Simulation summary

Crystal, Case, Theory, Remark, Nuclear quadrupole coupling constant C_Q of ¹⁷O [MHz]
a-InGaZnO4 at a low density of 4.75 g/cm³, "O atom (bonded to 3 In; 3.05 Å from the defect) at interstitial H (charge +1; as a hydroxyl; nearest metals Zn at 2.4 Å, Ga at 2.5 Å, Ga at 2.6 Å, In at 2.8 Å and In at 3.0 Å)", LAK on r2SCAN geometries, such values missed their lab check; a learned potential made the glass; includes a lasting rearrangement of the glass, 5.06